Simulation summary

Cl8 K1 Pb1 Pu2 (P2/m, monoclinic) by r²SCAN+U -> 3p-projected electron count per K site in the occupied bands 5.9, occupied K 3p band center relative to the Fermi level -14.82 eV, 6s-projected electron count per Pb site in the occupied bands 1.9, occupied Pb 6s band center relative to the Fermi level -9.20 eV, 6p-projected electron count per Pb site in the occupied bands 1.0, 6d-projected electron count per Pu site in the occupied bands 1.1
Cu1 Li1 O1 (I4/mmm, tetragonal) by r2SCAN meta-GGA -> Cu quadrupolar coupling constant CQ (absolute value) 42.7 MHz, highest NQR transition frequency for Cu 21.4 MHz, Vzz(O) -5.90 ×10²¹ V/m², electric field gradient asymmetry η at the oxygen nucleus 0.00, O quadrupolar coupling constant CQ (absolute value) 3.65 MHz, highest NQR transition frequency for O 1.10 MHz
B1 Bi3 Zr5 (P63/mcm, hexagonal) by r2SCAN meta-GGA -> R(450 nm) 47 %, R(550 nm) 54 %, R(633 nm) 52 %, R(650 nm) 52 %
Ag4 Cu1 Y5 (P4/mmm, tetragonal) by r2SCAN meta-GGA -> 4d-projected electron count per Y site in the occupied bands 2.2, occupied Y 4d band center relative to the Fermi level -1.88 eV, 3d-projected electron count per Cu site in the occupied bands 9.7, occupied Cu 3d band center relative to the Fermi level -3.04 eV, 4d-projected electron count per Ag site in the occupied bands 9.7, occupied Ag 4d band center relative to the Fermi level -5.26 eV
Fr1 H2 O2 P1 (Pnma, orthorhombic) by r2SCAN meta-GGA -> 1s-projected electron count per H site in the occupied bands 1.1, centroid of the occupied H 1s PDOS (E_VBM = 0) -3.68 eV, 3p-projected electron count per P site in the occupied bands 1.9, centroid of the occupied P 3p PDOS (E_VBM = 0) -4.64 eV, 2p-projected electron count per O site in the occupied bands 5.1, centroid of the occupied O 2p PDOS (E_VBM = 0) -1.62 eV
Ca2YMg9 (R-3m) by r2SCAN meta-GGA -> wavelength of the dip in R(λ) 620 nm, reflectivity at the dip 64 %
iron(III) tantalate (Cmm2, orthorhombic) by r²SCAN+U -> theoretical band gap 2.38 eV
Al8 Cu4 Yb1 (I4/mmm, tetragonal) by r2SCAN meta-GGA -> R(450 nm) 70 %, R(550 nm) 65 %, R(633 nm) 64 %, R(650 nm) 64 %
Os1 Y3 (Pnma, orthorhombic) by r2SCAN meta-GGA -> mean atomic volume 26.9 Å3/atom
Ag1 Mg1 Pt2 (I4/mmm, tetragonal) by r2SCAN meta-GGA -> average Mg Bader charge 1.64 e, average Pt Bader charge -0.81 e, average Ag Bader charge -0.02 e
Cr1 I6 K2 Tl1 (R-3, rhombohedral) by r²SCAN+U+rVV10 shifted to the HSE06 gap -> zero-frequency electronic refractive index 2.23, ε_inf 4.99, index of refraction n for 589 nm light 2.60, optical birefringence (λ → ∞) 0.051, birefringence at 589 nm 0.975, optical absorption edge at 1 μm⁻¹ (direct transitions only) 1.82 eV
Nb6 Rh1 Ta1 (Amm2, orthorhombic) by r2SCAN meta-GGA -> total DOS at the Fermi energy calculated with SOC 0.69 per eV per atom, cohesive energy with SOC 6.54 eV per atom
Ag2 F6 Pu1 (Immm, orthorhombic) by r²SCAN+U -> 2p-projected electron count per F site in the occupied bands 5.5, centroid of the occupied F 2p PDOS (E_VBM = 0) -4.18 eV
As4 La3 Zr1 (Cmmm, orthorhombic) by r²SCAN+rVV10 -> shear modulus G 50.9 GPa, Young modulus 127 GPa, Poisson's ratio ν 0.25, volumetric mass density 6.30 g/cc, hydrostatic bulk modulus 83.4 GPa, universal anisotropy 1.0
Na3 Ni5 O10 (P-1, triclinic) by HSE06 hybrid DFT -> theoretical minimum direct energy gap 2.15 eV
Ca2 Cr1 F8 (P-1, triclinic) by r²SCAN+U -> bulk/shear modulus ratio 2.68, longitudinal sound velocity 5.79 km s⁻¹, transverse speed of sound 2.89 km s⁻¹, mean sound velocity vm 3.24 km s⁻¹, Debye characteristic temperature 411 K, theoretical minimum κL 1.2 W m⁻¹ K⁻¹
Bi1 Ge2 O8 Zr1 (I-4m2, tetragonal) by r2SCAN meta-GGA -> ⟨V_Bader⟩(Bi) 13.8 Å³, ⟨V_Bader⟩(Zr) 9.8 Å³, ⟨V_Bader⟩(Ge) 8.1 Å³, ⟨V_Bader⟩(O) 13.7 Å³
cobalt sulphate (Cmcm, orthorhombic) by r²SCAN+U shifted to the HSE06 gap -> optical absorption edge at 1 μm⁻¹ (direct transitions only) 5.02 eV, theoretical absorption onset energy minus bandgap 0.16 eV, optical absorption edge at 10 μm⁻¹ (direct transitions only) 5.95 eV, direct contribution to the absorption coefficient at 589 nm 0.00 per μm, photovoltaic efficiency limit of a 0.5 μm film from direct optical transitions 0.0 %
Ca1 Ga1 Rh3 Sn1 (P-6m2, hexagonal) by r2SCAN meta-GGA -> average Ca Bader charge 1.46 e, average Rh Bader charge -0.75 e, average Ga Bader charge 0.36 e, average Sn Bader charge 0.43 e
Ti2NbB6 (P6/mmm) by r2SCAN meta-GGA -> Re(ε) at 633 nm 0.44, imaginary dielectric function ε2(633 nm) 21
Cu2 La5 Sb1 (I4/mcm, tetragonal) by r2SCAN meta-GGA -> NN La–Cu separation 3.07 Å, NN La–Sb separation 3.33 Å
Ca5 Cl16 Mg3 (Cm, monoclinic) by r²SCAN+rVV10 -> mean atomic volume 26.1 Å3/atom
Ag2 In4 Y3 (C2/m, monoclinic) by r2SCAN meta-GGA -> ⟨V_Bader⟩(Y) 17.8 Å³, ⟨V_Bader⟩(Ag) 26.2 Å³, ⟨V_Bader⟩(In) 28.0 Å³
Ca2 K3 O6 Sb1 (C2/m, monoclinic), Sb-121 Mossbauer data by r2SCAN meta-GGA -> Sb Mössbauer shift δ (w.r.t. InSb) 7.42 mm/s, nuclear quadrupole coupling constant of antimony -0.85 mm/s, Vzz(Sb) 1.93 ×10²¹ V/m², electric field gradient asymmetry η at the antimony nucleus 0.10
Au1 C2 Ga1 Ta4 (P-6m2, hexagonal) by r2SCAN meta-GGA -> plasma frequency 3.95 eV, root mean square (RMS) electron velocity on the Fermi surface 4.99 ×10⁵ m/s, interconnect figure of merit ρλ 17.0 ×10⁻¹⁶ Ω m², minimum plasma energy ħω_p 1.88 eV, ωp,max 4.64 eV, product of resistivity and electron mean free path along the most favourable axis 12.3 ×10⁻¹⁶ Ω m²
Br1 Ce1 H1 I1 (P-3m1, trigonal) by r²SCAN+rVV10 shifted to the HSE06 gap -> refractive index perpendicular to the c axis at 589 nm 2.03, c-axis refractive index at 589 nm 1.99
Ga17 In2 (R-3m, rhombohedral) by r2SCAN meta-GGA -> DOS at the Fermi level 0.38 per eV per atom
Mo1 Si1 (P4/nmm, tetragonal) by r2SCAN meta-GGA -> unscreened Drude plasma energy 3.84 eV, smallest eigenvalue of the unscreened plasma frequency tensor 3.48 eV, lowest plasmon excitation energy 22.69 eV, solar absorptivity of the opaque material 46 %, visible light transmission (VLT) through a 10 nm film 18 %, energy width ΔE of the hyperbolic window 0.00 eV
Cu1 Fe4 Ti1 (F-43m, cubic) by r²SCAN + SOC -> orbital contribution to the Ti magnetic moment with spins oriented along the a axis -0.025 μ_B, orbital contribution to the Fe magnetic moment with spins oriented along the a axis 0.037 μ_B, orbital contribution to the Cu magnetic moment with spins oriented along the a axis 0.015 μ_B
Au6 Sc1 Ti1 (Pmm2, orthorhombic) by r2SCAN meta-GGA -> E_f -0.52 eV per atom
Mg1 Pd4 Sb2 Sr1 (R-3m, rhombohedral) by r2SCAN meta-GGA -> mean atomic volume 20.3 Å3/atom
La2 Ni3 Sn4 Zn1 (P-4m2, tetragonal) by r2SCAN meta-GGA -> average interband dielectric loss factor ε″ over the 800–2500 nm band 24